First-principles data

Q: What does r2SCAN and HSE06 give for Gd3Lu13O24 (C2) (remark: signs depend on the cell's orientation)?
A: The piezoelectric strain coefficient (d34) is 0.3 pC/N and the piezoelectric strain coefficient (d36) is 0.0 pC/N.

Q: What does r²SCAN give for NaP2 (C2/m) (at 600 K)?
A: The lattice thermal conductivity (a) is 0.71 W/(m K), the lattice thermal conductivity (b) is 3.0 W/(m K) and the lattice thermal conductivity (c) is 0.81 W/(m K).

Q: What does HSE06+SOC give for Rb2Se3 (Cmc21)?
A: The undoped carriers of each sign (900 K) is 1.7e+16 per cm³.

Task: estimate the HSE06+SOC result for free holes in anorpiment (As2S3).
Answer: Seebeck coefficient at 600 K (doping 1e+18 per cm³) 618 μV/K, Seebeck coefficient at 600 K (doping 1e+19 per cm³) 420 μV/K, Seebeck coefficient at 600 K (doping 1e+20 per cm³) 226 μV/K and Seebeck coefficient at 600 K (doping 1e+21 per cm³) 67 μV/K